Calculated properties

Ga6P3NSb2 (Cm, monoclinic) / HSE06 (remark: doubtful: the cell and its end members may not have kept one structure) / formation energy referenced to the Cm phases of Ga3P2Sb and Ga3N2Sb 62.68 meV per atom